Computed values

* OH-terminated α-Al<sub>2</sub>O<sub>3</sub>(0001) with a bridging-OH coverage of 15.3 per nm², reaction O-H* + (O)2AlEt* → (O)3Al* + C2H6 (later ligand exchange; following O-H* + AlEt3 → O-AlEt2* + C2H6 and then O-H* + O-AlEt2* → (O)2AlEt* + C2H6; the grafted Al is bonded to one Al, two O and one OH of the surface), 1.37 nm² supercell: r²SCAN+rVV10 formed Al-O bond length in the final state (FS) 1.69 Å
* NiSi in #62, Mg at the Ni position, element-rich limits at μ<sub>i</sub> = μ<sub>i</sub>(pure element) or where a vacancy formation energy reaches zero, other compounds neglected: r2SCAN (remark: not checked against measurements) E<sub>sol</sub>(Mg), Ni-rich, μ_Mg = E<sub>bulk</sub>(Mg) 2.84 eV, E<sub>sol</sub>(Mg), Si-rich, μ_Mg = E<sub>bulk</sub>(Mg) 1.90 eV
* HfSiO<sub>4</sub> in #141, O monovacancy next to N at the O position, charge 0, spin 1/2, about Cs symmetry, nucleus: Si with 1 N at 1.63 Å and 2 O at 1.64 Å, with the most spin: r²SCAN on HSE06 geometries (remark: this charge is never the stable one) local spin population from Voronoi analysis 0.456 electrons
* Ir(cyclo[CCHCHCHCH])(cod) adsorbed on Ir(111), cod: 1,5-cyclooctadiene: rev-vdW-DF2 (remark: this method missed its lab check) formation energy with Ir(s), CH<sub>4</sub>(g) and H<sub>2</sub>(g) as reference states 10.80 eV
* surface step MoI<sub>4</sub>* + SiH<sub>3</sub>* → MoI<sub>3</sub>* + SiH<sub>3</sub>I* on the silicon-terminated (112) face of tetragonal MoSi<sub>2</sub>: harmonic transition-state theory on RPBE//rev-vdW-DF2 (remark: a lower path, on which other bonds change too, may exist; no saddle, as the path falls straight to the products; further bonds break past the saddle) lg(k<sub>f</sub>/s⁻¹) at 200 °C, site-normalised, unit coverages 4.6, lg(k<sub>f</sub>/s⁻¹) at 300 °C, site-normalised, unit coverages 5.7, lg(k<sub>f</sub>/s⁻¹) at 400 °C, site-normalised, unit coverages 6.4, log10 of the reverse rate constant in s⁻¹ at 300 °C, per site at unit coverages -1.4
* one excess H2O in molecular or dissociated (2 OH) form in a-InGaZnO (In/Ga/Zn = 3/1/2), at a site beside a void where it rests at charge 0 as two hydroxyls, with O bonded to Zn at 2.06 Å, In at 2.14 Å, and O bonded to Ga at 1.96 Å, In at 2.34 Å, Fermi level at the conduction band minimum, against water vapour: DD-PBE0 (remark: a learned potential made the glass; not checked against measurements, and a related check on crystals missed; without dispersion; one site in one model) E<sub>form</sub>, charge state 0 -0.74 eV
* the gas-phase ion-pair formation e⁻ + AlMe2(NMe3) → AlMe2⁻ + NMe3⁺ + e⁻: CCSD(T)//ωB97X-D3(BJ) (remark: not checked against measurements) E<sub>th</sub> (thermochemical, 0 K) 7.93 eV
* H-passivated Si(110) with a single H bonded to every outermost Si atom, reaction SnCl4 → SnCl3* + Cl* (opening one of the surface's Si-Si bonds), lateral cell area 1.25 nm², under 10 Pa of gas: transition-state theory on r²SCAN+rVV10 (remark: this method missed its lab check on sticking probabilities; a lower path may exist; the product can fall back, so it assumes a further step that takes 1 s; with estimated vibrations) log10 of the net turnover frequency in s⁻¹ at 150 °C, neglecting competing reactions -23.0, log10 of the net turnover frequency in s⁻¹ at 250 °C, neglecting competing reactions -18.6, log10 of the net turnover frequency in s⁻¹ at 350 °C, neglecting competing reactions -16.9, log10 of the net turnover frequency in s⁻¹ at 450 °C, neglecting competing reactions -16.3
* thermal atomic layer deposition of Mo<sub>3</sub>Si from MoI<sub>4</sub> followed by SiH<sub>2</sub>I<sub>2</sub> on the Si-terminated Mo<sub>3</sub>Si(110) surface, doses: 10 Pa for 2 s then 100 Pa for 10 s, with 5 s purges: a mean-field microkinetic model on rev-vdW-DF2 (worse than guessing on published processes) (remark: this model missed its lab check; growth from the precursor alone may be false; some by-products' volatility is assumed; by-products leave only because the model's crowding weakens their binding; unlimited, CVD-like growth from an endless supply of gas, off the film's composition, with solid MoI2 favoured) net Mo gain per ALD cycle at a substrate temperature of 300 °C 320 atoms/nm², net Si gain per ALD cycle at a substrate temperature of 300 °C 630 atoms/nm²
* tetragonal (P42/nmc) Hf<sub>0.5</sub>Zr<sub>0.5</sub>O<sub>2</sub>:Be with Be at a cation-site fraction of 3.12% and compensating V_O at an O-site fraction of 1.56%, Zr<sub>16</sub>Hf<sub>15</sub>BeO<sub>63</sub> SQS supercell, one configuration, matched to the polar phase's (001) plane at 0% biaxial strain, own lowest-energy orientation: LDA (remark: not checked against measurements; the tetragonal cell is distorted, and is tetragonal only on average) pseudocubic lattice parameter, shortest axis 4.995 Å, second-longest pseudocubic lattice parameter 5.018 Å, longest pseudocubic lattice constant 5.191 Å
* W2C in P-31m, Ag on C's site, the lowest of the inequivalent sites, rich limits set by the pure elements or spontaneous vacancies, ignoring other compounds: r2SCAN (remark: not checked against measurements) E<sub>sol</sub>(Ag), W-rich, μ_Ag = E<sub>bulk</sub>(Ag) 6.20 eV, E<sub>sol</sub>(Ag), C-rich, μ_Ag = E<sub>bulk</sub>(Ag) 6.29 eV
* freestanding (101)-oriented HfO<sub>2</sub> thin film 8 cation layers thick, cut from the ferroelectric orthorhombic Pca2_1 phase, bulk P along [001], H<sub>2</sub>O surface density of 3 per 36 Å² on each of the two faces: r²SCAN on r²SCAN+rVV10 geometries (remark: not checked against measurements) bulk energy of the parent phase with respect to monoclinic P21/c bulk 61.7 meV per cation
* bixbyite In<sub>2</sub>O<sub>3</sub>, O monovacancy, charge +1, spin 1/2, about C1 symmetry, nucleus: In with 5 O at 2.11 to 2.16 Å, 4.06 Å from the atom with the most spin: HSE06 (remark: probably depends on the cell's size; the isotropic part lacks core polarization) smallest-magnitude principal component of the indium-115 hyperfine interaction 673 MHz, A(¹¹⁵In) principal value (second largest in magnitude) 674 MHz, largest-magnitude principal component of the indium-115 hyperfine interaction 716 MHz
* gas-phase electron-impact dissociative ionization GeH<sub>2</sub>(NH<sub>2</sub>) + e⁻ → GeH<sub>2</sub>⁺ (weakly bound complex) + NH<sub>2</sub> + 2e⁻: CCSD(T)//ωB97X-D3(BJ) (remark: not checked against measurements) E<sub>th</sub> (thermochemical, 0 K) 11.41 eV
* amorphous InGaZnO4, Zn atom (with a share of the trapped electrons; neighbours O at 2.02, 2.05 and 2.08 Å; nearest metal Ga at 2.50 Å; 1.48 Å from the defect) at an O vacancy (charge 0; the missing O was bonded to 1 Ga and 2 Zn; nearest metals Ga at 1.5 Å, Zn at 1.5 Å, Zn at 2.2 Å, Ga at 3.2 Å and Ga at 3.6 Å): HSE06 ΔSCF on r²SCAN geometries (remark: not checked against measurements; a learned potential made the glass) Zn 2p BE shift vs. mean Zn BE of the defect-free film 0.02 eV
* the gas-phase protolysis Rh(acac)(cod) + HCOOH → Rh(HCOO)(cod) + Hacac, Hacac: acetylacetone (enol), acac: acetylacetonate, cod: 1,5-cyclooctadiene: transition-state theory with Eckart tunneling on PW6B95-D3(BJ)//ωB97X-D3(BJ) (remark: the same calculation in ωB97M-V missed its lab check on rates; overstated, as the saddle lies below the reactants) base-10 logarithm of the limiting high-pressure rate constant k<sub>∞</sub> in cm³ molecule⁻¹ s⁻¹ at 100 °C -14.3, base-10 logarithm of the limiting high-pressure rate constant k<sub>∞</sub> in cm³ molecule⁻¹ s⁻¹ at 200 °C -14.4, base-10 logarithm of the limiting high-pressure rate constant k<sub>∞</sub> in cm³ molecule⁻¹ s⁻¹ at 300 °C -14.4, base-10 logarithm of the limiting high-pressure rate constant k<sub>∞</sub> in cm³ molecule⁻¹ s⁻¹ at 400 °C -14.5